Computed values

Calculations on Mg2Cu (Fddd) (uniaxially strained by +2% along [010]) with LAK yield a calculated E_gap of 0.00 eV. In the lab, unstrained Mg2Cu (Fddd) shows a band gap of 0 eV (metallic, no gap).